Simulation summary

Compound, Space group, Method, Result
SrIn3, "P63/mmc, No. 194", r2SCAN, rms displacement of Sr along c at 298 K 0.140 Å; rms thermal displacement of Sr atoms normal to the c axis at 298 K 0.138 Å; rms displacement of In along c at 298 K 0.125 Å; rms thermal displacement of In atoms normal to the c axis at 298 K 0.160 Å
PtSnSe4, C2/m, r2SCAN+rVV10, rms vibrational amplitude of Pt in the a direction at 298 K 0.087 Å; root-mean-square displacement of platinum atoms along b at 298 K 0.065 Å; rms displacement of Pt along c at 298 K 0.068 Å; rms vibrational amplitude of Sn in the a direction at 298 K 0.121 Å; root-mean-square displacement of tin atoms along b at 298 K 0.079 Å; rms displacement of Sn along c at 298 K 0.078 Å
Sr3CaS4, Cmmm, r2SCAN+rVV10, rms vibrational amplitude of Sr in the a direction at 298 K 0.088 Å; root-mean-square displacement of strontium atoms along b at 298 K 0.088 Å; rms displacement of Sr along c at 298 K 0.087 Å; rms vibrational amplitude of Ca in the a direction at 298 K 0.094 Å; root-mean-square displacement of calcium atoms along b at 298 K 0.094 Å; rms displacement of Ca along c at 298 K 0.096 Å
FeScTeO6, "P42nm, No. 102", r2SCAN+U, rms displacement of O along c at 298 K 0.066 Å; rms thermal displacement of O atoms normal to the c axis at 298 K 0.078 Å
CsLiHgS2, "Cmme, No. 67", r2SCAN+rVV10, rms vibrational amplitude of Hg in the a direction at 298 K 0.125 Å; root-mean-square displacement of mercury atoms along b at 298 K 0.143 Å; rms displacement of Hg along c at 298 K 0.141 Å; rms vibrational amplitude of S in the a direction at 298 K 0.144 Å; root-mean-square displacement of sulfur atoms along b at 298 K 0.139 Å; rms displacement of S along c at 298 K 0.139 Å
Ba2Ru7O18, "P-1, No. 2", r2SCAN, rms vibrational amplitude of Ba in the a direction at 298 K 0.083 Å; root-mean-square displacement of barium atoms along b at 298 K 0.087 Å; rms displacement of Ba along c at 298 K 0.099 Å; rms vibrational amplitude of Ru in the a direction at 298 K 0.056 Å; root-mean-square displacement of ruthenium atoms along b at 298 K 0.056 Å; rms displacement of Ru along c at 298 K 0.057 Å
CdI2-type VCl2, P-3m1, r2SCAN+U+rVV10, rms displacement of V along c at 298 K 0.115 Å; rms thermal displacement of V atoms normal to the c axis at 298 K 0.096 Å; rms displacement of Cl along c at 298 K 0.113 Å; rms thermal displacement of Cl atoms normal to the c axis at 298 K 0.106 Å
KIn(SeO3)2, "Pnma, No. 62", r2SCAN, rms vibrational amplitude of Se in the a direction at 298 K 0.093 Å; root-mean-square displacement of selenium atoms along b at 298 K 0.088 Å; rms displacement of Se along c at 298 K 0.109 Å; rms vibrational amplitude of O in the a direction at 298 K 0.124 Å; root-mean-square displacement of oxygen atoms along b at 298 K 0.110 Å; rms displacement of O along c at 298 K 0.133 Å